Simulation summary

Pca2₁ Hf₀.₅Zr₀.₅O₂ with an uncompensated oxygen-vacancy concentration of 1.56% of the O sublattice, epitaxially strained to the (111) plane of the polar phase at 0% biaxial strain, in its own lowest-energy orientation, single Hf₁₆Zr₁₆O₆₃ SQS by r2SCAN+rVV10 (remark: not checked against measurements) -> shortest edge of the pseudocubic cell 5.042 Å, middle edge of the pseudocubic cell 5.055 Å, longest edge of the pseudocubic cell 5.249 Å